Computed values

Formula; Space group; Case; Theory; Remark; Density of states within about 0.2 eV of the Fermi level [states/eV per atom]
Fr2BiF6; P-3m1, No. 164; (10-11) surface, d_slab = 7.6 Å; GGA-PBEsol; doubtful: the average over energy may be far from the value at the Fermi level itself, and can even change the other way; 0.566
Ti6CoCu; I4/mmm, No. 139; (100) surface, d_slab = 10.5 Å; r2SCAN+rVV10; -; 1.117